Simulation summary

formula & space group & system & method & change in volume [%] \\
\hline
Kr & No. 194 & pressure: 8 GPa & HSE06+D3 & -47.76 \\
Ga$_2$GeN & No. 194 & pressure: 9 GPa & r²SCAN & -6.800 \\
VTi2Si3C6 & P3m1 & at 6 GPa & r²SCAN & -2.843 \\
Sc$_3$TeS$_2$ & No. 164 & pressure: 2 GPa & r²SCAN+D3(BJ) & -3.279 \\
Ag$_3$NiBa$_2$Si$_2$ & No. 156 & pressure: 6 GPa & r²SCAN & -8.431 \\
In$_7$P$_2$As$_4$Sb & No. 160 & pressure: 2 GPa & r²SCAN & -3.195 \\
RhTi$_2$ & No. 139 & pressure: 10 GPa & r²SCAN & -5.101 \\
WGeO$_4$ & No. 123 & pressure: 3 GPa & r²SCAN & -1.233 \\
OCl$_2$ & No. 141 & pressure: 1 GPa & HSE06+D3 & -12.70 \\
Sn$_8$AuPt$_3$ & No. 148 & pressure: 1.5 GPa & r²SCAN & -1.572 \\
Bi$_3$SbTe$_6$ & No. 166 & pressure: 6 GPa & r²SCAN+rVV10 & -11.77 \\
Ga$_3$BN$_2$P$_2$ & No. 156 & pressure: 3 GPa & r²SCAN & -2.383 \\
GaIn$_5$P$_2$As$_4$ & No. 99 & pressure: 3 GPa & r²SCAN & -3.600 \\
ZrHf$_4$Se$_8$Te$_2$ & No. 156 & pressure: 6 GPa & r²SCAN+rVV10 & -11.86 \\
NiGdO$_2$ & No. 123 & pressure: 12 GPa & GGA-PBEsol & -5.941 \\
Ba2CuO2F2 & I4/mmm & at 8 GPa & r²SCAN & -7.303 \\
NbZrC & No. 164 & pressure: 2.5 GPa & r²SCAN & -1.444 \\
Ga$_2$B$_2$N$_3$As & No. 156 & pressure: 2 GPa & r²SCAN+rVV10 & -5.124 \\
RbCrTeO6 & P312 & at 10 GPa & GGA-PBEsol & -16.58 \\
CuAlOSe & P4/nmm & at 2 GPa & r²SCAN+rVV10 & -1.734 \\
2H-GaP & - & pressure: 2 GPa & HSE06 & -2.122 \\
Ti$_3$C$_2$Si MAX phase & - & pressure: 1.5 GPa & r²SCAN & -0.756 \\
ReTiS$_4$ & No. 164 & pressure: 2 GPa & rev-vdW-DF2 & -4.646 \\
BiLa & No. 123 & pressure: 1.5 GPa & r²SCAN & -2.568 \\